Calculated properties

Task: estimate the PBE0@PBE result for a neutral Si-on-Ge antisite in Ge3Si3N8 (P-6) (28-atom cell).
Answer: calculated maximum gap around the Fermi energy 5.580 eV and calculated ε(lowest unoccupied) − ε(highest occupied) 5.580 eV

Q: What does HSE06@PBE give for SnSi₅C₆ (P3m1, trigonal)?
A: The calculated maximum gap around the Fermi energy is 1.793 eV and the calculated ε(lowest unoccupied) − ε(highest occupied) is 1.793 eV.

Task: estimate the PBEsol result for Al₄SbAs₂P (P4̄2m, tetragonal) (remark: doubtful: it includes the strain energy of another functional's geometry).
Answer: formation energy -0.35 eV per atom

Task: estimate the r2SCAN result for face-centered tetragonal In(001) surface (film 13.6 angstroms in thickness) (remark: doubtful: the k-mesh, or the interpolation on it, may be too coarse).
Answer: surface energy 0.39 J/m2
Measurements on In (I4/mmm) find a mean surface energy of 0.63 J/m² (generally measured just below melting point).